* AuCuTa$_{2}$ (#25): r2SCAN meta-GGA formation energy -0.03 eV/atom